HSE06 gives a fluorine–chlorine defect pair (F<sub>i</sub>–Cl<sub>O</sub>) in baddeleyite (ZrO<sub>2</sub>) (charge +1, spin 1/2, on the O site with 3 Zr at a mean 2.09 Å, about C1 symmetry, nucleus: Cl with 1 O at 2.21 Å, 4 Zr at 2.47 to 2.92 Å and 1 F at 2.49 Å, part of the defect, 2.21 Å from the atom with the most spin) (remark: this charge is never the stable one; the isotropic part lacks core polarization; in a test radical the isotropic part was over 25% off the all-electron value) an isotropic hyperfine parameter A<sub>iso</sub> of chlorine-35 of 89.7 MHz and an anisotropic HFCC b for ³⁵Cl (A∥ = a<sub>iso</sub> + 2b) of 48.8 MHz.